Calculated properties

compound & symmetry & case & functional & remark & result \\
\hline
Ca$_{2}$WAl & Pmma, no. 51 & - & r2SCAN meta-GGA & - & average volume per atom 29 Å3/atom \\
Ba$_{3}$RuP$_{3}$ & P$\bar{1}$, no. 2 & - & r2SCAN meta-GGA & - & average volume per atom 28 Å3/atom \\
Au$_{3}$IrOF$_{4}$ & P$\bar{1}$, no. 2 & - & r2SCAN meta-GGA & - & total magnetic moment per atom 0.0 μB per atom \\
RbBaAs & F-43m & - & r2SCAN meta-GGA & - & average volume per atom 42 Å3/atom \\
Sr3NiO4 & Pmmn & - & r²SCAN+U & - & average volume per atom 15 Å3/atom \\
TiCrAs & P-62m & (10-11) surface, no spin & DFT (PBEsol) & perhaps lowered by a distortion & surface energy γ 2.0 J m⁻² \\
Ca$_{3}$SnO$_{5}$ & Cmc2$_{1}$, no. 36 & NSP calculation & r2SCAN meta-GGA & - & density 4.38 g cm⁻³; cohesion energy 5.44 eV atom⁻¹ \\
hexagonal YMn2Fe3 & P6mm, no. 183 & - & r2SCAN meta-GGA & - & B$_{0}$ 80 GPa \\
VAsO$_{4}$F & P2/c, no. 13 & - & r²SCAN+U+rVV10 & - & average volume per atom 10 Å3/atom \\
NH$_{4}$CrI$_{3}$ & Cc, no. 9 & - & r²SCAN+rVV10 & - & density 4.00 g cm⁻³; decomposition energy ΔE$_{d}$ (compound minus competing phases) 20 meV per atom; cohesion energy 2.98 eV atom⁻¹ \\
PrEuTiO$_{4}$ & P$\bar{1}$, no. 2 & - & r²SCAN+U & 4f moments left out & total magnetic moment per atom 1.1 μB per atom \\
FeGeS2 & C222 & - & PET-OMat, harmonic, on a structure that the potential relaxed and DFT didn't & - & frequency of the softest zone-centre optic mode with a machine-learning interatomic potential (negative when imaginary) 17 cm-1; highest Γ-point phonon frequency without LO-TO splitting (machine-learning potential) 347 cm-1; lowest vibrational wavenumber among modes that double the unit cell (machine-learned force field, negative when imaginary) 9 cm-1; largest imaginary phonon frequency from a machine-learning potential (given as negative, 0 if none) 0 cm-1; phonon ω$_{max}$ (MLIP) 352 cm-1; MLIP-predicted mean phonon wavenumber 194 cm-1 \\